When PSnF7 (#2) is calculated with optB86b-vdW (remark: doubtful: it includes the strain energy of another functional's geometry), the energy of formation is -2.6 eV/atom.
We ran GGA-PBEsol on matlockite-type BaFCl (#129) (in the BaFBr lattice) and found that its lowest optical phonon at the zone centre (negative if imaginary) is 73.94 cm⁻¹, its mean electronic relative permittivity is 2.930, its long-wavelength refractive index (mean over directions) is 1.712 and its birefringence (extraordinary less ordinary index) is -0.015. In the lab, unstrained BaFCl (tetragonal, P4/nmm) shows a refractive index of 1.64 (at 589 nm, single index listed).
We ran GGA-PBEsol on CsGeBiI6 (P-31m) and found that its mean electron mass is 0.83 m_e.
When Sc5GeTe4 (#87) is calculated with PET-MAD-S 1.6 (machine-learned potential), the volume is 25 Å³/atom.